Within r²SCAN+rVV10, Fr2PdF5 (P4/mmm) (remark: doubtful: it includes the strain energy of another functional's geometry) is found to have a formation enthalpy of -2.38 eV per atom.
Within DFT (PBEsol), Mn2PbSTe2 (Imm2, no. 44) (remark: not the ground state) is found to have a formation enthalpy of -0.05 eV per atom.
potassium calcium tin oxide (K2CaSnO4) (P2/m, no. 10) was studied in SevenNet-l3i5 (machine-learned potential), where its formation enthalpy equals -1.95 eV per atom.
magnesium rhodium silicide (MgRhSi2) (P21/m, no. 11) was studied in DFT (PBEsol), where its formation enthalpy equals -0.52 eV per atom.
Zr3S2Te2Se2 (P1, no. 1) (P1 order with 60% unlike pairs) was studied in DFT-LDA (remark: doubtful: it includes the strain energy of another functional's geometry), where its formation enthalpy equals -1.35 eV per atom.
Within DFT-LDA, tantalum tungsten zirconium selenide (Ta2WZrSe8) (P-6m2, no. 187) (remark: doubtful: it includes the strain energy of another functional's geometry) is found to have a formation enthalpy of -0.80 eV per atom.
Within optB86b-vdW, the Hf-Ru-Zn compound Hf8Ru3Zn (P4/mmm, no. 123) (remark: doubtful: it includes the strain energy of another functional's geometry) is found to have a formation enthalpy of -0.40 eV per atom.
Within DFT (PBEsol), the Co-Ni compound Co5Ni3 (Cmmm, no. 65) is found to have a formation enthalpy of 0.01 eV per atom.
CrTi3CN (Amm2, no. 38) was studied in vdW-DF2 (remark: doubtful: it includes the strain energy of another functional's geometry), where its formation enthalpy equals -0.75 eV per atom.
Within RPA@r²SCAN, calcium tantalum oxide (Ca2TaO4) (I4/mmm, no. 139) is found to have a formation enthalpy of -2.96 eV per atom.
Within PET-OMat-S (machine-learned potential), Fe5Pd6Ge (Immm) is found to have a formation enthalpy of -0.12 eV per atom.
Within r2SCAN meta-GGA, Zr2Hf2C3O (R-3m, no. 166) is found to have a formation enthalpy of -1.57 eV per atom.
tantalum niobium silicide (TaNb2Si6) (I212121, no. 24) (I212121 order with 33% unlike pairs) was studied in r2SCAN meta-GGA, where its formation enthalpy equals -0.51 eV per atom.
barium cobalt mercury oxide (Ba2CoHgO4) (P2/m, no. 10) was studied in DFT (PBEsol), where its formation enthalpy equals -1.65 eV per atom.
Within GAM, Zn7S2Te5 (R3m) (remark: doubtful: it includes the strain energy of another functional's geometry) is found to have a formation enthalpy of -0.34 eV per atom.
the Ta-Pt-Ga compound TaPt6Ga (Amm2, no. 38) was studied in OFR2 (remark: doubtful: it includes the strain energy of another functional's geometry), where its formation enthalpy equals -0.60 eV per atom.